{"compound": "tetragonal Ge2ClF5", "space_group": "I4mm, #107", "method": "GGA-PBEsol", "volume [Å³ per atom]": 18}
{"compound": "orthorhombic LaZn2InGe", "space_group": "Imm2, #44", "method": "PET-MAD-S 1.6 (machine-learned potential)", "volume [Å³ per atom]": 21}
{"compound": "tetragonal LaHf2Ga2", "space_group": "I4/mmm, #139", "method": "PET-OMat-S (machine-learned potential)", "remark": "without LO-TO splitting", "top zone-centre optical mode [cm^-1]": 205}
{"compound": "BaAgZn2Ga", "space_group": "Imm2", "method": "HSE", "density of states N(E) averaged over approximately E_F ± 0.2 eV [states/eV per atom]": 0.364, "shear modulus (VRH average) [GPa]": 18.51, "polycrystalline Young's modulus (Hill) [GPa]": 48.94, "Poisson's ratio (Hill)": 0.322, "polycrystalline longitudinal sound velocity [km/s]": 3.331, "shear sound speed (polycrystalline) [km/s]": 1.708}